## Ia-3 phase of In2O3 in which niobium substitutes for 6.25% of the indium atoms (1.9×10²¹ dopants per cm³), uncharged dopants in a regular array, each next to 6 oxygen atoms, r2SCAN lattice as before doping, point symmetry 2 at the dopant, SOC ignored
LAK on r2SCAN geometries results
remark: not checked against measurements; another form is close in energy, and other methods may prefer it
Fermi velocity relative to that of the undoped band, corrected for supercell zone folding: 0.84
unfolded spectral weight at the Fermi wave vector kF: 80 %
site-projected band weight on Nb (Fermi surface): 12 %
wavefunction weight of the undoped band on the replaced atom at kF: 3.4 %

## adsorbate-free Si(100) with buckled Si-Si dimers in a p(2×2) arrangement, O atom (in ClMoO2; bonded to Mo) of the adsorbed product of the step MoO2Cl2 → MoO2Cl* + Cl*, θ = 0.85 nm⁻²
HSE06 ΔSCF on r2SCAN+rVV10 geometries results
remark: not checked against measurements; the product may have lower forms; less sure, as electrons probably drifted into a level that the hole pulls down
O 1s binding energy minus that of O bonded to Mo in gaseous MoO2Cl2: -2.66 eV

## otherwise H-terminated Si(110), reaction B2H6(g) → BH3* + BH3(g) (dissociative adsorption) at two bonded surface atoms (bare Ge and bare Ge), 1.25 nm² surface cell
RPBE//r2SCAN+rVV10 results
remark: r2SCAN+rVV10 missed its lab check on barriers; the products lie above the transition state; the saddle covers only part of the step
Ea from the adsorbed state: 0.90 eV
ΔETS with reactants at infinite separation as reference: 1.09 eV
overall activation energy, largest rise from any state to a later one, with desorption included: 1.27 eV

## Ge–Ge bond oxidation in GeH2F-GeH3 (a germanium cluster model) by H2O2 in aqueous solution, 3 more waters included explicitly, 1 mol dm⁻³ etchant, oxidation proceeds stepwise
ωB97M-V/SMD//B3LYP-D4 results
remark: this method missed its lab check; in ωB97M-V/SMD it lies below a neighboring minimum, so is no barrier from that side
Gibbs free energy of the first transition state (Ge-O bond formation and 2 H transfers) relative to the separated reactants at 25 °C: 69.3 kJ/mol

## the reaction Ir(MeCp)(chd)* → Ir(cyclo[C(CH2)CHCHCHCH])(chd)* + H* on Ir(111) precovered with 7.4 O per nm², 1.61 nm² cell, chd: 1,3-cyclohexadiene
harmonic transition-state theory on rev-vdW-DF2 results
remark: this method missed its lab check on clean surfaces' barriers; an adsorbed state may be short-lived; the barrier may be too high, as the path starts above the reactants' lowest state; may be too fast, as any rise to the separated fragments isn't counted
lg(k_fwd/s⁻¹) at 200 °C: 1.6
lg(k_fwd/s⁻¹) at 300 °C: 3.6
lg(k_fwd/s⁻¹) at 400 °C: 5.0

## amorphous In-Ga-Zn oxide (In:Ga:Zn = 2:1:1), O atom (neighbours Zn at 2.04 Å (which has 4 O), In at 2.18 Å (5 O), In at 2.20 Å (5 O), In at 2.25 Å (6 O)), defect-free, quenched sample 3
r2SCAN ΔSCF results
remark: not checked against measurements; a learned potential made the glass
core-electron binding energy shift ΔCEBE of O 1s from the O mean in the defect-free film: 0.13 eV

## dissociation of adsorbed Al(CH3) into adsorbed Al and CH3 on the Mo(110) surface
r2SCAN+rVV10//rev-vdW-DF2 results
remark: this method puts whole depositions too far uphill
ΔE_rxn (species adsorbed separately): -0.14 eV

## a-SiC:H (42 at.% H, Si40C44H60), reaction Si-CH3 + HCl → Si-Cl + CH4 of one molecule with one Si-CH3 bond, at one 1.88 Å bond picked for a low transition state and as typical, with the attacked Si bonded to 4 C, and the leaving C to 3 H and 1 Si at angles of 106°, 108° and 120° to the bond, before the molecule comes
r2SCAN+rVV10 results
remark: the glass is a bond-switching model
atoms-in-molecules (AIM) charge on the Si undergoing attack: 2.78 e
atoms-in-molecules (AIM) net charge of the leaving carbon: -0.73 e

## cleavage of one H atom from adsorbed CH2CCHC to form CH2CCC* and H* on the Sc/Si termination of ScSi(010) (axes chosen so that c < a < b)
optB88-vdW//rev-vdW-DF2 results
remark: not checked against measurements
ΔE_rxn (species adsorbed separately): 0.20 eV

## orthorhombic PdSi
RPBE + Boltzmann transport results
remark: the same calculation in r2SCAN missed its lab check
λa at 295 K, electron mean free path from (ρλ)_a/ρph,a: 8.16 nm
EMFP at 295 K, ∥ b (ρλ product / phonon-limited resistivity): 7.76 nm
c-axis electron mean free path at 295 K, ρλ/ρph: 9.03 nm
a-axis electron mean free path at 295 K (current-weighted average): 8.54 nm
current-weighted electron mean free path along the b axis at 295 K: 8.24 nm
current-weighted electron mean free path along the c axis at 295 K: 9.39 nm

## gaseous SbS2⁺, singlet, rearranged, cation of: antimony disulfide
ωB97X-D3(BJ) results
zero-point energy: 0.080 eV

## zero-bias (short-circuit) wurtzite AlN(0001) capacitor with two VO2-terminated SrVO3(001) contacts, 8 cation planes thick, cubic perovskite SrVO3 strained to fit the film, abrupt single-domain model, planes counted from the interface that the polarization points away from
r2SCAN+rVV10 results
remark: not checked against measurements; an electrode reconstructed
average cation Bader charge in cation layer 7: 2.40 e
average cation Bader charge in cation layer 8: 2.41 e

## glassy InGaZnO4, O atom (neighbours In at 2.02 Å (which has 4 O), In at 2.10 Å (6 O), In at 2.24 Å (4 O); 3.09 Å from the defect) at an O vacancy holding one H (charge 0; as H on metal; the missing O was bonded to 1 In, 1 Ga and 1 Zn; nearest metals Ga at 1.6 Å, In at 1.8 Å, Ga at 2.6 Å, Ga at 3.5 Å and Ga at 3.6 Å)
HSE06 on r2SCAN geometries results
remark: a learned potential made the glass; the structure isn't a minimum in HSE06; this form is never the stable one in HSE06
s-projected atomic spin population (PAW sphere): 0.007 electrons
on-site p spin magnetisation within the PAW radius: 0.055 electrons

## ZnLiGe (P-6m2), r2SCAN-relaxed structure
LAK + Boltzmann transport with a constant mean free path results
remark: the same calculation in r2SCAN missed its lab check; so anisotropic that a polycrystal's value can lie far from the mean
apparent carrier density 1/(e·abs(⟨RH⟩)) at 295 K: 0.717 ×10²² cm⁻³
Hall mobility μH at 295 K per nanometer of mean free path: 3.44 cm²/(V s)

## Ag (Fm-3m), Ta replacing Ag at the coherent twin interface with (111) twin plane
r2SCAN results
remark: not checked against measurements
E_seg at the site nearest the fault plane, negative for binding: 0.069 eV
ΔE_seg (most favorable site near the fault, negative = segregation favored): 0.009 eV

## Si4O5N2 with an amorphous structure, reaction Si-N + HF → Si-F + H-N of one molecule with one Si-N bond, single representative site, d(Si–N) = 1.71 Å, attacked Si coordination: 1 O + 3 N, leaving N coordination: 3 Si, ∠Si–N–Si = 113° and 119° to the breaking bond
r2SCAN on r2SCAN+rVV10 geometries results
remark: the same calculation in r2SCAN+rVV10 missed its lab check on reaction energies; a learned potential made the glass; the attacked bond doesn't fully break
energy of reaction from the separated gas molecule and glass, negative when energetically favored: 0.46 eV

## substitutional lanthanum at the Zr site in the 180° polarization domain wall lying on (100) in Pca2_1 ZrO2, same tetragonal distortion in both domains, no polar-layer offset, q = -1, defect at nonpolar parent coordinates (0, 0, 0), 51 Å² of DW per defect
r2SCAN on r2SCAN+rVV10 geometries results
remark: not checked against measurements; uncorrected for its images' field, which can attract the wall
magnitude of the energy change of the defect from one domain to the other: 0.007 eV

## BH2F* → BH2* + F* on Ru(0001)
r2SCAN+rVV10//rev-vdW-DF2 results
remark: the same calculation in rev-vdW-DF2 missed its lab check
energy of the activated complex relative to the reactant in the gas phase: -1.18 eV

## SiMe2Cl2 adsorbed on α-cristobalite SiO2(101) with 2.4 OSiMe3 and 2.4 OH per nm², intact molecule, surface coverage 0.61 nm^-2
r2SCAN+rVV10 results
remark: not checked against measurements; one of several forms of this termination
adsorption energy, defined as E(adsorbate/surface) − E(surface) − E(free adsorbate): -0.42 eV

## amorphous oxide with a metal composition of In:Ga:Zn = 3:1:1, O atom (bonded to 3 In and 1 Zn; 3.73 Å from the defect) at interstitial H (charge -1; as a hydroxyl; nearest metals In at 2.6 Å, In at 2.6 Å, In at 3.2 Å, Ga at 3.3 Å and Zn at 3.7 Å)
HSE06 on r2SCAN geometries results
remark: such values missed their lab check; a learned potential made the glass; metals trap two of the electrons, and in HSE06 such forms are almost never as stable as charge +1
¹⁷O quadrupolar coupling constant C_Q: -1.67 MHz

## outward diffusion of F at the Al/Ir-terminated IrAl(110) surface, 2.0 F atoms/nm², from its most stable site 2.15 to 4.3 Å deep to that up to 2.15 Å deep
BEEF-vdW on rescaled rev-vdW-DF2 geometries results
remark: not checked against measurements
energy barrier for the entire pathway, neglecting zero-point vibrational energy: 0.04 eV

## dissociative electron ionisation of an isolated AlHBr2 molecule into AlBr2⁺, atomic hydrogen and 2 outgoing electrons
B2GP-PLYP-D3(BJ)//ωB97X-D3(BJ) results
remark: not checked against measurements
minimum energy thermochemically required for the reaction at 0 K: 10.92 eV

## clean Si(001)-2×1, with its top layer of As, reaction As4(g) → As4* (adsorption of a growth species), 2.36 nm² cell
rev-vdW-DF2//r2SCAN+rVV10 results
remark: not checked against measurements
adsorbate binding energy Eb (negative if bound): -0.53 eV

## V_O + Cl near the interface of a-SiO2 on a-InGaZnO4 (model 2), 1.2 Å into the a-InGaZnO4 from interface 1
HSE06 results
remark: one site in one model; not checked against measurements
dissociation energy for release of a free Cl atom, defect charge q = +1 in both initial and final states: 4.10 eV

## AlClF2(ads) → AlClF(ads) + F(ads) on Al-terminated Al3Ti(110)
r2SCAN+rVV10//rev-vdW-DF2 results
remark: this method puts whole depositions too far uphill
ΔE_rxn (species adsorbed separately): 0.56 eV

## RuO3 on Al-terminated RuAl(100)
rev-vdW-DF2 results
ΔZPVE on adsorption: 0.05 eV
Bader net charge Q_ads: -3.84 e
adsorption-induced work function shift Δφ for a surface area of 1.07 nm² per adsorbate: 1.05 eV
highest harmonic vibrational frequency of the adsorbate: 663 1/cm

## hydroxylated monoclinic HfO2(-111), with 2.3 terminal OH and 2.3 bridging OH per nm², band of the skeletal bend at Mo bonded to five C and O (mixed with the skeletal bend at O bonded to C and Hf; skeletal bend at C bonded to Mo and O; the 3rd highest in wavenumber of 3 such; one mode per cell) at the reacting site after the step Mo(CO)6 → Mo(CO)5* + CO, 1.3 nm² cell
PBEsol results
remark: not checked against measurements; the product may have lower forms; rough, from few k-points
IR intensity per cell summed over both in-plane directions: 7.0 km/mol

## V_N near the Si3N4/GaN interface on the polar faces of GaN, GaN(0001)/a-Si3N4, Ga face, interface 1, 5.1 Å into a-Si3N4, site coordinated by 3 Si
HSE06 results
remark: one site in one model; shallow levels aren't counted; includes a wider rearrangement of the stack
q(EF = E_VBM), GaN: 1 e
equilibrium charge state with EF at the conduction band edge of GaN: -1 e

## gas-phase EI fragmentation of GeH2(AsH3) giving [GeH2]⁺ (a loose complex of fragments) + AsH3 + 2e⁻
PBE0-D3(BJ)//ωB97X-D3(BJ) results
remark: not checked against measurements
minimum energy thermochemically required for the reaction at 0 K: 9.60 eV

## HfF4(100), reaction Hf(Me2amd)* + F* + H(Me2amd)(g) → Hf(Me2amd)2* + HF(g) (Me2amd = N,N'-dimethylacetamidinate) at a top Hf atom (originally bonded to 6 F), 1.52 nm² cell
RPBE//r2SCAN+rVV10 results
remark: not checked against measurements; a state may be metastable
energy of reaction for ligand uptake: 1.81 eV

## additional magnesium atom in the amorphous MgSiO3 matrix, EF = (E_VBM + E_CBM)/2
r2SCAN+rVV10 on r2SCAN geometries results
remark: not checked against measurements; a learned potential made the glass
q of the most stable charge state: 2 e

## hydroxylated α-Al2O3(0001) surface with 15.3 bridging OH groups per nm², C atom (in C10H14IrO4; bonded to H and 2 C; C-C 1.40 Å) of the adsorbed product of the step O-H* + Ir(acac)3 → O-Ir(acac)2* + Hacac, θ = 0.73 nm⁻²
PBEsol ΔSCF on r2SCAN+rVV10 geometries results
remark: its lab check passed, but had no case like this; the product may have lower forms
carbon 1s ionisation energy referred to the adsorbate-free surface's vacuum level after calibration against a single measured line: 288.59 eV